At the r2SCAN level, orthorhombic La3Ag2NiGa2Sn in Amm2 (remark: doubtful) shows a mixing enthalpy with respect to P-62m La3Ag2NiSn3 and P-62m La3Ag2NiGa3 of -3.084 meV atom⁻¹.